| Compound | System | Theory | Remark | Core-level Hf 4f7/2 binding-energy shift (relative to the substrate's own line) [eV] |
|---|---|---|---|---|
| hydroxylated monoclinic HfO2(-111), with 2.3 terminal OH and 2.3 bridging OH per nm² | Hf atom (in C3H8HfN; bonded to N, and to 3 O of the surface) of the adsorbed product of the step O-H* + (O)2Hf(NEtMe)2* → (O)3Hf(NEtMe)* + HNEtMe (earlier: Hf(NEtMe)4 binds at O-H and loses NEtMe as HNEtMe, then the grafted group loses NEtMe as HNEtMe to another O-H), coverage 0.76 per nm² | PBEsol ΔSCF on r2SCAN+rVV10 geometries | its lab check passed, but had no case like this; the product may have lower forms; less sure for a transition metal in a compound | -0.42 |